Pb2ScO3F in P4/nmm, tetragonal | LAK | calculated band-gap energy 2.65 eV
AgIn8Bi2 in C2/m, monoclinic, -1.2% (100) biaxial strain | DFT-r2SCAN | calculated band-gap energy 0.00 eV
Cd4SnSiO8 in P2/m, monoclinic, P = 4.5 GPa | MACE-MPA-0 (machine-learned potential) | volume 11.9 Å³/atom
Ta3NbMo2 in I4/mmm, I4/mmm order with 67% unlike pairs | PET-OMAD-S (machine-learned potential) | G_H 41.33 GPa | Young's modulus (Voigt–Reuss–Hill average) 115.8 GPa | maximum zone-centre vibrational frequency of the computational cell 223.5 1/cm | energy relative to the P4/mmm ordering 15.59 meV/atom | Hill-averaged Poisson ratio 0.401 | longitudinal sound velocity v_l (polycrystalline) 4.263 km/s
RuIrO4 in Pmn2_1, orthorhombic | DFT-PBEsol | volume 10.5 Å³/atom
AlB4N5 in I-4, tetragonal, -1.5% uniaxial deformation along [001] | DFT-HSE06 | calculated band-gap energy 5.29 eV
GaAl6NAs6 in Cm | DFT-r2SCAN | directionally averaged hole effective mass (harmonic mean) 0.371 m₀
CsNa2TaSe3O in Cm, monoclinic, P = 1 GPa | DFT-PBEsol | directionally averaged hole effective mass (harmonic mean) 1.039 m₀
Ag2UF6 in P-62m, hexagonal | HISS | calculated band-gap energy 4.50 eV
NiCu7 in I4/mmm | SG4 | elastic stiffness constant C33 215.3 GPa | elastic stiffness constant C44 101.3 GPa | Hill-averaged Poisson ratio 0.335 | longitudinal sound velocity v_l (polycrystalline) 5.272 km/s | aggregate shear-wave velocity V_S 2.629 km/s | Debye temperature from elastic constants 392.2 K
Ir2PtNi in P4/mmm, tetragonal | DFT-r2SCAN | mass density 19.56 g/cc | average distance from each atom to its closest neighbor 2.595 angstrom | unit-cell parameter a 2.720 angstrom | c-axis length 7.322 angstrom | minimum Pt–neighbor distance d_min 2.720 angstrom
CrPt9Ag2 in P4/mmm, tetragonal | MS1 (remark: doubtful: it includes the strain energy of another functional's geometry) | E_f -0.09 eV per atom
Ni5PdAl2 in I4/mmm | DFT-r2SCAN | volume 11.6 Å³/atom
Fe7Pd9 in I4/mmm, tetragonal, -0.5% (110) biaxial strain | DFT-PBEsol (remark: not the ground state) | magnetization M 0.24 μB/atom
Ca2RuBiO6 in C2/m, monoclinic | DFT-r2SCAN | E_f -2.04 eV per atom
Cd2MgWO6 in P2_1/c, monoclinic | AK13 | directionally averaged hole effective mass (harmonic mean) 4.014 m₀ | median energy of optical transitions 6.138 eV
AlSnTe3 in P-31m, trigonal | rev-vdW-DF2 | volume 32.4 Å³/atom
HfSn2Se6 in C2/m | vdW-DF (remark: doubtful: the gap is so narrow that the bands may be crossed or inverted) | calculated min. direct gap 0.350 eV
Zr2TiRh3 in Immm, orthorhombic, +1.5% uniaxial deformation along [001] | DFT-PBEsol | near-Fermi-level density of states (DOS, window half-width ≈ 0.2 eV) 0.465 states/eV per atom | strain energy per atom 1.871 meV/atom | stress along the uniaxial loading direction (positive for tension) 2.667 GPa
GeSn2Zn3O6 in P4mm, at 3 GPa | r2SCAN+rVV10 | directionally averaged hole effective mass (harmonic mean) 0.846 m₀
Sc2Ag in I4/mmm, tetragonal | DFT-r2SCAN | volume 22.0 Å³/atom
Ni12AlAgCu2 in P-1, -1.5% biaxial strain in the (010) plane | DFT-r2SCAN | unit-cell parameter a 4.256 angstrom | length of lattice vector b 6.718 angstrom | c-axis length 6.550 angstrom | mass density 9.114 g/cc | average distance from each atom to its closest neighbor 2.435 angstrom | shortest center-to-vertex distance in the Ag coordination polyhedron 2.515 angstrom
ZnHg2SSe2 in P3m1, trigonal | PBEsol+D3(BJ) | near-Fermi-level density of states (DOS, window half-width ≈ 0.2 eV) 0.442 states/eV per atom
V6AlSn in P-3 | DFT-HSE06 (remark: doubtful: it includes the strain energy of another functional's geometry) | E_f -0.17 eV per atom